DFT results

crystal & symmetry & case & functional & remark & result \\
\hline
InGaN$_{2}$ & Cm & Ge$_{\mathrm{In}}$ defect (site 2 of 4), 1 out of 8 & vdW-DF3-opt2 & doubtful: it includes the strain energy of another functional's geometry & substitution energy 0.31 eV \\
Ga2AlAsSb2 & C222 & - & SCAN+rVV10 & - & theoretical widest gap near the Fermi level 0.340 eV; theoretical gap between filled and empty levels 0.340 eV \\
Hf3B2 & P4/mbm & - & r2SCAN meta-GGA & - & formation energy -0.48 eV per atom \\
TiNbPdZn(110) surface & P4mm & 5.9 Å thick film & HISS+SOC & doubtful: it includes the strain energy of another functional's geometry & surface energy 1.90 J/m² \\
Pt9AlSn2 & P4/mmm & neutral Al-on-Sn antisite, 24-atom cell, from the pure elements & DFT-LDA & doubtful: it includes the strain energy of another functional's geometry & formation energy -0.84 eV \\
La$_{2}$CrO$_{6}$ & C2/c & F$_{\mathrm{O}}$ defect (site 3 of 3), 1 out of 24 & DFT (PBEsol) & - & net spin moment of the cell 1 μB; largest spin moment on one atom 0.269 μB \\
TaMoO4 & I41md & (100) surface, 6.9 Å film & mBEEF & doubtful: it includes the strain energy of another functional's geometry & surface energy 1.05 J/m² \\
KPO$_{2}$H$_{2}$ & C2/c & Si$_{\mathrm{P}}$ defect, 1 out of 4 & DFT-LDA & - & net spin moment of the cell 1 μB; largest spin moment on one atom 0.189 μB \\